First-principles data

When substitutional N on the O site in amorphous Ga-Zn-O (Ga:Zn = 2:1) (on a host O site, original nearest neighbours Ga (1.83 Å), Ga (1.84 Å) and Zn (2.02 Å)) is calculated with HSE (remark: a learned potential made the glass; not checked against measurements, and a related check on crystals missed; one site in one model), the reaction energy of filling the O vacancy (negative if favourable) (from ½N2, charge 0 when empty and -1 when filled, Fermi level at the conduction band minimum) is 0.05 eV and the reaction energy of filling the O vacancy (negative if favourable) (from ½N2, charge +2 when empty and -1 when filled, Fermi level at the conduction band minimum) is -1.41 eV.

We ran DD-r²SCAN on the La–vacancy complex (La_Al–V_O) in alpha-aluminum(III) oxide (N↑ − N↓ equivalent to 1 μB at q = +1 and 0 μB at q = 0) and found that its mass-weighted displacement ΔQ between the charge states (+1/0) is 1.98 amu^½ Å and its largest displacement of an atom between the charge states (+1/0) is 0.18 Å.

We ran PBEsol on HSE06 geometries on an Ir dopant on an In site (Ir_In) in bixbyite diindium trioxide (charge +3, spin 3/2, on the In site with 6 O at a mean 2.18 Å, about S6 symmetry, nucleus: In with 6 O at 2.09 to 2.38 Å, 3.4 Å from the atom with the most spin, mean of 6 alike) (remark: the sign means little, as η is near 1) and found that its quadrupole coupling eQVzz/h of ¹¹⁵In is 191 MHz.

When Hf on Zr's site next to Y on Zr's site in monoclinic ZrO2 [P21/c] (charge +1, spin 1, about C1 symmetry, nucleus: O with 2 Zr at 2.12 to 2.14 Å, 1 O at 2.26 Å and 1 Y at 2.26 Å, 2.65 Å from the atom with the most spin) is calculated with DD-PBE0 on HSE06 geometries, the isotropic ¹⁷O hyperfine coupling a is -30.6 MHz, the axial ¹⁷O hyperfine coupling b (A∥ = a + 2b) is -37.6 MHz, the quadrupole coupling eQVzz/h of ¹⁷O is -8.62 MHz and the net spin on the atom (in its Voronoi cell) is 0.482 electrons.